Computed values

Formula, Symmetry, System, Theory, Remark, Theoretical minimum direct band gap [eV]
InGaS2Se, Cmc21, "sheet, 3 layers", HSE06+D3, doubtful: the cell may not be fully relaxed, 2.746
Sr2Cu2HfSe5, C2/m, "(010) surface, 8.0 Å film", HSE06, -, 2.273